{"compound": "Sn3Ge2Si", "space_group": "#119", "method": "PBEsol", "bulk modulus [GPa]": 55}
{"compound": "Pt3Cu2Al2", "space_group": "R3m", "method": "PET-MAD-S 1.6 (machine-learned potential)", "bulk modulus [GPa]": 159}
{"compound": "Co2GaGe", "space_group": "#225", "method": "PBEsol", "bulk modulus [GPa]": 191}
{"compound": "LaN2", "space_group": "#139", "method": "PET-MAD-S 1.6 (machine-learned potential)", "remark": "doubtful: the cell is unstable against strain in DFT", "bulk modulus [GPa]": 120}
{"compound": "Mg4Rh2PtAu", "space_group": "R-3m", "method": "PBEsol", "bulk modulus [GPa]": 124}
{"compound": "Ge5C3", "space_group": "#121", "method": "r2SCAN", "bulk modulus [GPa]": 140}
{"compound": "Cs2NaFeH6", "space_group": "#164", "method": "PET-OMat-S (machine-learned potential)", "bulk modulus [GPa]": 14}
{"compound": "Ni7Al", "space_group": "#139", "method": "PET-OMat-S (machine-learned potential)", "bulk modulus [GPa]": 197}
{"compound": "Zn2Cd3HgS4Se2", "space_group": "P1", "method": "Stillinger-Weber (force field)", "bulk modulus [GPa]": 67}
{"compound": "TaNbN2", "space_group": "#156", "method": "MACE-MPA-0 (machine-learned potential)", "bulk modulus [GPa]": 342}
{"compound": "In3Ga4P2As5", "space_group": "#8", "method": "PBEsol", "bulk modulus [GPa]": 66}
{"compound": "CaBi2S4", "space_group": "R-3m", "method": "SevenNet-0+D3(BJ) (machine-learned potential)", "bulk modulus [GPa]": 44}
{"compound": "CaCdCu4O6", "space_group": "#25", "method": "SevenNet-0 (machine-learned potential)", "bulk modulus [GPa]": 73}
{"compound": "Zn3HgSe2Te2", "space_group": "#38", "method": "r2SCAN", "bulk modulus [GPa]": 53}
{"compound": "Pd6CuAs", "space_group": "#139", "method": "PET-MAD-S 1.6 (machine-learned potential)", "bulk modulus [GPa]": 161}
{"compound": "BeCd3SeTe3", "space_group": "#8", "method": "r2SCAN", "bulk modulus [GPa]": 45}
{"compound": "MgHg3STe3", "space_group": "#38", "method": "PET-MAD-S 1.6 (machine-learned potential)", "bulk modulus [GPa]": 40}
{"compound": "Y3ScGa2Se6", "space_group": "#8", "method": "PBEsol", "bulk modulus [GPa]": 55}
{"compound": "V4Pd4Ag3Au", "space_group": "#5", "method": "PET-OMat-S (machine-learned potential)", "bulk modulus [GPa]": 139}
{"compound": "Ag2Sn3SiAs6", "space_group": "#1", "method": "PET-MAD-S 1.6 (machine-learned potential)", "bulk modulus [GPa]": 55}
{"compound": "Ta3MoN4", "space_group": "#10", "method": "r2SCAN", "bulk modulus [GPa]": 352}
{"compound": "CsRb4F5", "space_group": "#12", "method": "PBEsol", "bulk modulus [GPa]": 28}
{"compound": "Ba3Pt4Sn4", "space_group": "#217", "method": "r2SCAN", "bulk modulus [GPa]": 74}
{"compound": "AgIn3P2Te2", "space_group": "#115", "method": "PBEsol", "bulk modulus [GPa]": 54}
{"compound": "Ti5Re3", "space_group": "#25", "method": "PET-OMAD-S (machine-learned potential)", "bulk modulus [GPa]": 165}
{"compound": "CaFeCoC2", "space_group": "#119", "method": "HISS", "bulk modulus [GPa]": 151}
{"compound": "Na3GaI4", "space_group": "#139", "method": "MACE-MPA-0 (machine-learned potential)", "bulk modulus [GPa]": 16}
{"compound": "magnesium scandium selenide (MgSc2Se4)", "space_group": "#111", "method": "HSE06", "bulk modulus [GPa]": 28}
{"compound": "Ag2CdGeTe3S", "space_group": "P1", "method": "PET-OMat-S (machine-learned potential)", "bulk modulus [GPa]": 39}
{"compound": "BaAgAsTe3", "space_group": "#11", "method": "PET-OMAD-S (machine-learned potential)", "bulk modulus [GPa]": 29}
{"compound": "CsAuO", "space_group": "I4/mmm", "method": "r2SCAN", "bulk modulus [GPa]": 27}
{"compound": "MgGa2Se2Te2", "space_group": "#5", "method": "PBEsol", "bulk modulus [GPa]": 33}